Task: estimate the r2SCAN on r2SCAN+rVV10 geometries result for an N atom (bonded to 2 C and Ta, and to Si of the surface; one of 2 alike) of intact adsorbed Ta(NtBu)(NEt2)3 on clean (0001) surface of β-Si3N4 (adsorbed at a surface density of 0.67 × 10¹⁴ per cm²) (remark: the surface is metastable, as it has a lower form).
Answer: ground-state Bader charge of N -1.45 e, final-state Bader charge of N, including the core-hole charge -1.29 e, gain in QTAIM electron population of the adsorbate due to the core hole (exaggerates the charge transfer) 0.17 and CLS_max − CLS_min for N 1s over like atoms (initial state) 0.24 eV